Computed values

Si in the Σ11 (113) symmetric grain boundary with a [11̄0] tilt axis in bcc W, substitutional at W site, 1.0 solute atoms/nm² / r2SCAN + Landauer transport (remark: this method missed its lab check on pure metals' clean boundaries; may not be converged) / added area-specific resistance vs. the undoped boundary: 0.010 fΩ m² / area-normalized resistance: 1.35 fΩ m² / electron reflection coefficient R (mean): 53.8 % / Landauer–Büttiker conductance per unit area: 0.3973 ×10¹⁵ S/m²
a-HfO₂ (6.7 F/nm²), C atom (bonded to 2 H, C and Zn) of intact adsorbed ZnEt2, adsorbed at an areal density of 0.84/nm² / r2SCAN ΔSCF on r2SCAN+rVV10 geometries (remark: its lab check passed, but had no case like this; one small patch, and a learned potential made the glass; the surface is metastable, as it has a lower form; a bond of the surface opens) / C 1s core ionization energy (relative to the vacuum level of the surface with no adsorbate, calibrated using one experimental peak): 289.20 eV
amorphous In-Ga mixed oxide with a molar In-to-Ga ratio of 1:5, O atom (of a hydroxyl; neighbours Ga at 1.91 Å (which has 6 O), Ga at 2.13 Å (4 O), Ga at 2.18 Å (5 O); H at 0.978 Å; 0.98 Å from the defect) at interstitial H (charge -1; as a hydroxyl; nearest metals Ga at 2.2 Å, Ga at 2.3 Å, Ga at 2.3 Å, Ga at 2.6 Å and Ga at 2.7 Å) / HSE06 ΔSCF on r2SCAN geometries (remark: a learned potential made the glass; metals trap two of the electrons, and in HSE06 such forms are almost never as stable as charge +1; includes a lasting rearrangement of the glass; without the cell's charged background, about 0.2 eV higher per unit of positive charge) / O 1s core-level shift (CLS) from the mean O binding energy in the pristine film: 0.31 eV
GaSb:Si (F-43m, N_Si = 2.7×10²⁰ cm⁻³, 1.56% of Ga sites), periodically arranged neutral impurities, cell dimensions from r2SCAN+rVV10 for the undoped crystal, no spin-orbit interaction / r2SCAN (remark: not checked against measurements; the sampled k-points may miss some valleys) / electron Fermi energy referenced to the conduction band edge: 0.467 eV
wurtzite InN, substitutional Hf impurity at the In site, +1 charge state, 1 × 10²⁰ defects per cm³, at 300 K within the relaxation time approximation, excluding scattering by free carriers / PBEsol (partly with r2SCAN force constants) + T-matrix and Boltzmann transport (remark: the same calculation in r2SCAN missed its lab check on dopants that give free carriers; the defect's scattering is probably a little low; the host's gap nearly or wholly closes in this functional) / frequency below which phonons contribute 50% of κ_L: 2.2 THz / phonon mean free path Λ corresponding to a normalized cumulative thermal conductivity of 50%: 210 nm
Ni substituting for Cu at the (211) twin boundary in θ-CuAl2, substituting on the most open Cu site, one solute atom per 0.74 nm² / r2SCAN (remark: not checked against measurements) / E_seg relative to a substitutional site in bulk CuAl₂ (negative if bound): -0.01 eV
first intermediate in the aqueous cleavage of the Si-O bond of Si(OH)₃-OSi(OSiH₃)₃ (a cluster model of SiO₂) by HF with H₃O⁺, 3 further explicit waters, etchant at 1 mol/L, its parts already together, associative path; at this point: adduct / B3LYP-D4/C-PCM / Si–O(leaving group) distance: 1.720 angstrom / d(Si–F) of the new bond: 1.726 angstrom / angle θ between the newly formed bond and the bond to the leaving group (LG): 177 degrees
gas-phase ligand exchange Nb((CH3)3CN)(N(CH3)2)3 + BCl3 → Nb((CH3)3CN)(N(CH3)2)2Cl + BCl2N(CH3)2 / transition-state theory with Eckart tunneling on ωB97M-V//ωB97X-D3(BJ) (remark: not checked against measurements; in ωB97M-V at 300 °C it's limited by collisions, so only an upper bound; overstated, as the saddle lies below the reactants) / log10 of the high-pressure-limit rate constant (cm³ molecule⁻¹ s⁻¹) at 100 °C: -9.6 / log10 of the high-pressure-limit rate constant (cm³ molecule⁻¹ s⁻¹) at 200 °C: -9.6 / log10 of the high-pressure-limit rate constant (cm³ molecule⁻¹ s⁻¹) at 300 °C: -9.5 / log10 of the high-pressure-limit rate constant (cm³ molecule⁻¹ s⁻¹) at 400 °C: -9.5
NH₂_ad on the ruthenium (101̄5) facet already bearing Cp ligands at a surface density of 1.8 nm⁻², in-plane cell area 1.69 nm² / rev-vdW-DF2 (remark: this method missed its lab check on clean surfaces; the clean surface's cell may differ in width) / shift in adsorption energy vs. the clean surface (positive if weaker): 0.18 eV
β-Ga₂O₃, pair made of a substitutional Sn impurity at the Ga site and a substitutional Li impurity at the Ga site, most stable geometry for each charge state / HSE06 (remark: the supercell may bias an open shell's anisotropy; not checked against measurements) / formation enthalpy change ΔH_f of the defect (q = +1, E_F = E_VBM) at -1.5% hydrostatic volumetric strain: 148 meV / formation enthalpy change ΔH_f of the defect (q = +1, E_F = E_VBM) at +1.5% hydrostatic volumetric strain: -153 meV / formation enthalpy change of the defect in charge state +1 with -2% equibiaxial strain in the (001) plane, Fermi energy at the valence-band edge: 321 meV / formation enthalpy change of the defect in charge state +1 with +2% equibiaxial strain in the (001) plane, Fermi energy at the valence-band edge: -326 meV / change in defect formation energy at -1% strain under uniaxial stress along [100], charge state +1, Fermi level at the VBM: 85 meV / change in defect formation energy at +1% strain under uniaxial stress along [100], charge state +1, Fermi level at the VBM: -88 meV
cubic GaP, pair made of a substitutional Si impurity at the Ga site and a substitutional O impurity at the P site, charge 0, Cs symmetry, atom: the defect's O, with 1 Si and 1 Ga as neighbours / r2SCAN / Si–O–Ga bond angle: 145 degrees
a-InGaZnO (In:Ga:Zn = 3:1:1), In atom (bonded to 6 O; 3.51 Å from the defect) at an O vacancy holding one H (charge -1; as H on metal; the missing O was bonded to 2 In, 1 Ga and 1 Zn; nearest metals Zn at 2.0 Å, Ga at 2.1 Å, In at 2.3 Å, In at 2.5 Å and In at 3.2 Å) / LAK on r2SCAN geometries (remark: such values missed their lab check, which had only other elements; a learned potential made the glass; it may ionize in a larger cell; metals trap two of the electrons, and in HSE06 such forms are almost never as stable as charge +1) / ¹¹⁵In quadrupole coupling C_Q (eQV_zz/h): 236 MHz
a-InGaZnO (In:Ga:Zn = 2:1:2), Zn atom (neighbours O at 1.90, 1.97 and 1.99 Å; H at 1.84 Å; nearest metal In at 2.97 Å; 1.84 Å from the defect) at an O vacancy holding two H (charge +2; as one H on metal and a hydroxyl; the missing O was bonded to 3 In and 1 Zn; nearest metals Zn at 1.9 Å, In at 2.1 Å, In at 2.2 Å, Ga at 3.7 Å and In at 3.8 Å) / r2SCAN (remark: such values missed their lab check; a learned potential made the glass) / ⁶⁷Zn quadrupolar coupling constant C_Q: -23.2 MHz / η (EFG): 0.86
(001)-oriented monoclinic ZrO₂ after surface hydroxylation (7.5 × 10¹⁴ OH/cm² in bridging sites), surface Zr atom (bonded to 6 O, and to O of the adsorbate; 1.1 Å below the adsorbate-free surface's top heavy atom) beside reacted acetylacetone (enol) (split into C5H7O2 (on Zr) and H (on O)), adsorbed at an areal density of 0.93/nm² / r2SCAN+rVV10 (remark: other products may be lower) / smallest bonded Zr–O distance: 2.06 angstrom / longest Zr–O bond length: 2.29 angstrom / bond length between surface Zr and adsorbate O: 2.13 angstrom
amorphous In-Ga-Zn oxide (In:Ga:Zn = 1:3:6), Zn atom (bonded to 5 O; 2.43 Å from the defect) at interstitial H (charge +1; as a hydroxyl; nearest metals Zn at 2.3 Å, Zn at 2.4 Å, Zn at 2.5 Å, Ga at 2.8 Å and Zn at 2.8 Å) / LAK on r2SCAN geometries (remark: such values missed their lab check; a learned potential made the glass) / ⁶⁷Zn quadrupolar coupling constant C_Q: -20.5 MHz
wurtzite GaN (P63mc), Be on Ga's site next to a vacancy of Ga, net spin 2 μB at charge -2 and 1 μB at charge -3 / HISS (remark: the pair isn't bound at some charges; from an extrapolated curve; such barriers missed their lab check, and real ones can be far lower) / classical hole-capture energy barrier from the crossing of the configuration-coordinate curves, initial charge -3: 1.49 eV
rutile GeO₂ (P4₂/mnm), pair made of a substitutional N impurity at the O site and a substitutional Al impurity at the Ge site, charge +4, C1 symmetry, atom: the defect's N, with 2 O as neighbours / r2SCAN (remark: the defect has a further local mode, which wasn't calculated; further local modes may be missing) / O–N–O bond angle: 114 degrees
initially bare Rh(100), after adsorbing 10.5 Cl per nm², 1.15 nm² cell / r2SCAN+rVV10 (remark: its electronic state is in doubt; r2SCAN+rVV10's magnetism here may be an artefact) / no. of broken back bonds (whole cell): 0
amorphous Ga-Zn mixed oxide with a molar Ga-to-Zn ratio of 1:5, Zn atom (bonded to 4 O; 3.01 Å from the defect) at an O vacancy holding one H (charge -1; as H on metal; the missing O was bonded to 1 Ga and 2 Zn; nearest metals Ga at 1.5 Å, Zn at 1.5 Å, Zn at 1.9 Å, Zn at 3.1 Å and Zn at 3.2 Å) / r2SCAN (remark: not checked against measurements; a learned potential made the glass; it may ionize in a larger cell; metals trap two of the electrons, and in HSE06 such forms are almost never as stable as charge +1; without the cell's charged background, about 0.2 eV higher per unit of positive charge; with the core hole its sign may differ) / Zn 1s BE shift (initial state only) vs. mean Zn BE of the defect-free film: 0.03 eV / initial-state Zn 1s core-level binding energy shift relative to the same atom in the defect-free structure: 0.03 eV
Mo self-diffusion along the coincidence interface of Mo(110) with two sheets of graphene, near-coincidence match of 16:22 surface cells, in-plane rotation 6.2°, misfit accommodated by straining graphene -0.1% and -2.6% / RPBE+D4 (remark: the same calculation in r2SCAN missed its lab check; an idealized interface; its electronic state is unsure; its dispersion energy is unsure) / diffusion activation energy along [1̄11], including any defect formation: 3.07 eV / diffusion activation energy along [11̄2], including any defect formation: 3.07 eV / activation energy in the easiest direction minus the bulk value: -1.48 eV
C replacing N near the interface between an Al₂O₃ overlayer and GaN(0001), 1.5 Å into the GaN from its (0001) gallium-face interface with Al₂O₃ (interface 1) / HSE06 (remark: one site in one model; includes a wider rearrangement of the stack; its depth differs with its charge; this method missed its lab check) / E_t − E_v (+4/+3), GaN: 0.01 eV / E_t − E_v (+3/0), GaN: 0.84 eV / E_t − E_v (+3/-1), GaN: 0.82 eV
a-SiO₂-coated a-InGaZnO₄, O atom (bonded to 1 Ga at 1.85 Å, 1 Zn at 1.92 Å and 1 In at 2.12 Å; 2.8 Å from the defect's centre; 4.1 Å into the amorphous InGaZnO4 from the interface) at an O vacancy (charge +2; 2.2 Å into the amorphous InGaZnO4 from the interface) in a stack / PBEsol ΔSCF on HSE06 geometries (remark: atoms' shifts narrowly missed their lab check; one small model of the interface; includes a wider rearrangement of the stack; an unsure alignment; the defect has rebonded away from its first site) / oxygen 1s binding energy minus its average over the interior of the amorphous InGaZnO₄ lacking the defect: 0.12 eV / O 1s initial-state shift with respect to the average binding energy in the interior of the amorphous InGaZnO₄ without the defect: 0.05 eV / final-state relaxation component of the oxygen 1s photoemission shift from the average line inside the amorphous InGaZnO₄ before the defect is introduced: 0.07 eV
the transition state for diffusion of O into the Ru/Si-terminated CsCl-type RuSi(110) surface, the most weakly bound atom of an adsorbed layer of 9.6 O atoms/nm² (7 per cell), with the others left on the surface, between its most stable site up to 2.15 Å deep and that 2.15 to 4.3 Å deep / rev-vdW-DF2 (remark: the layer reconstructs the surface, and other reconstructions may be lower; a whole plane shifted sideways, so it may depend on the slab's size; the saddle leads to a state with another adatom moved) / lower of the two O vibrational frequencies perpendicular to the path (host atoms fixed): 581 1/cm / higher frequency of the two O modes orthogonal to the reaction coordinate in a rigid host: 657 1/cm
N on O's site near the interface of amorphous HfO2 on amorphous InGaZn4O7, 2.9 Å into the amorphous InGaZn4O7 from interface 2, at a site bonded to 1 Ga + 3 Zn / TASK (remark: one site in one model; a metastable level in HSE06; includes a wider rearrangement of the stack; not converged with the cell's size; its depth differs with its charge; the same calculation in HSE06 missed its lab check) / +2/+1 CTL referenced to the VBM of amorphous InGaZn₄O₇: 1.18 eV
IrSi (Pnma), substitutional Hf impurity at the Si site, chemical potentials bounded by the elemental phases or spontaneous vacancy formation, competing compounds not considered / RPBE on r2SCAN geometries (remark: not checked against measurements) / Hf impurity formation energy in the Ir-rich limit, referenced to bulk Hf: -0.71 eV / Hf impurity formation energy in the Si-rich limit, referenced to bulk Hf: 0.62 eV
Zn/Sn co-substituted wurtzite AlN with cation-site fractions of 12.5% Zn and 12.5% Sn, stress-free, one Al₃₆Zn₆Sn₆N₄₈ SQS, homogeneous ferroelectric reversal along the path through the layered-hexagonal nonpolar reference / HSE06 on r2SCAN+rVV10 geometries / calculated band gap (at the transition state): 2.3 eV
amorphous In-Ga-Zn oxide (In:Ga:Zn = 1:2:1), H atom (neighbours Ga at 1.62 Å (which has 4 O), Zn at 2.05 Å (4 O); nearest O at 2.63 and 2.72 Å) at an O vacancy holding two H (charge 0; as two H on metals; the missing O was bonded to 2 Ga and 1 Zn; nearest metals Ga at 1.7 Å, Zn at 2.6 Å, Ga at 2.6 Å, Ga at 3.1 Å and Ga at 3.1 Å) / LAK on r2SCAN geometries (remark: such values missed their lab check, which had only other elements; a learned potential made the glass; includes a lasting rearrangement of the glass) / ²H NMR quadrupolar coupling parameter C_Q: 0.059 MHz / η (EFG): 0.28
H transfer to the surface (SiH₂Cl₂* → SiHCl₂* + H*) on the Si-terminated NbSi₂(101̄2) slab with a preadsorbed Nb layer of 16.9 atoms nm⁻², in-plane cell area 1.53 nm² / rev-vdW-DF2 (remark: the layer has a lower arrangement that the search missed; the barrier may be far too high, as the path may not begin at the reactant's lowest pose; the surface itself rearranges; the layer rearranges into a lower form than its reference; the layer is metastable; the saddle is mainly another motion than the bond's breaking; a reactant or product has no intact minimum; further bonds break past the saddle) / transition-state Si–H bond length for the bond being broken: 1.49 angstrom / absolute value of the transition-state imaginary frequency, frozen slab: 66 1/cm / transition-state net Bader charge of the adsorbate: -0.21 e / ZPE correction to E_a,fwd: 0.00 eV
hydrogenated amorphous SiCN with 21 atomic percent hydrogen (simulated as Si₄₆N₃₂C₂₆H₂₈), reaction Si-N + H2 → Si-H + H-N of one molecule with one Si-N bond, averaged over 3 representative bonds / PBE0-D3(BJ) on r2SCAN+rVV10 geometries (remark: the same calculation in r2SCAN+rVV10 missed its lab check on reaction energies; the glass is a bond-switching model; this glass's gap and easiest reactions may be those of defects; many such bonds gave no path; at some sites the attacked bond doesn't fully break) / E(product) − E(empty glass) − E(free molecule): 1.11 eV
ALD surface step CH₃CH₂OH* + I* → CH₃CH₂O* + HI* on Mo(110) with 5.3 nm⁻² of preadsorbed I, in-plane cell area 1.12 nm² / r2SCAN+rVV10//rev-vdW-DF2 (remark: not checked against measurements; the layer rearranges into a higher form than its reference, and a lower one may exist) / Δ_rE for separately adsorbed species: 0.89 eV
zinc-blende SiGe, substitutional Ni impurity at the Si site, an ordered alloy, charge +1, spin 1/2, about C3v symmetry, nucleus: Si with 4 Ge at 2.39 to 2.41 Å, 3.94 Å from the atom with the most spin, mean of 3 alike / DD-PBE0 on HSE06 geometries (remark: sensitive to the k-mesh) / atomic spin population (Voronoi partitioning): 0.032 electrons
CH₃N(CH₃)CH₂CH₂NCH on the Al-terminated (101̄1) surface of Ni₂Al₃ / rev-vdW-DF2 / closest C(ads)–Al(surf) contact: 2.01 angstrom / closest N(ads)–Al(surf) contact: 1.95 angstrom / longest C–N bond in the adsorbed species: 1.51 angstrom / C–C bond length in the adsorbate: 1.53 angstrom